Computed values

CdZnGe2As4 in I-42m by r²SCAN+rVV10 => E_form -0.1 eV/atom
Rh5As4P in Pnma by r²SCAN+rVV10 => E_form -0.6 eV/atom